DFT results

With PBE, we obtain for RbMnS2 (C2/m) a theoretical density of 3.80 g/cc, an energy above the lowest-energy combination of other phases of 167 meV per atom, an energy of cohesion of 3.46 eV per atom and a D(EF) of 0.18 per eV per atom.

Calculations on CaMgPt (Pnma, #62) with r2SCAN yield a theoretical density of 6.64 g/cc, an energy above the lowest-energy combination of other phases of -67 meV per atom, an energy of cohesion of 4.03 eV per atom and a D(EF) of 0.34 per eV per atom.

Calculations on Cd₂Mn₅Fe₂S₁₀ (C2, #5) with r²SCAN+rVV10 yield a theoretical band-gap energy of 0.98 eV.

Calculations on Mg3CdTe4 (P-4m2) with r²SCAN+rVV10 yield a net spin moment of 0.00 Bohr magnetons per atom.